At the PBE0-D3(BJ)//ωB97X-D3(BJ) level, gaseous NiOCl2 (remark: the singlet is spin-contaminated, so the true gap may be twice this) shows an energy of the singlet relative to the quintet of 34.7 kJ/mol.